Computed values

CsNiIrCl6 (space group P312) by PBEsol (remark: doubtful) → hole mass (harmonic mean over directions) 3.231 m_e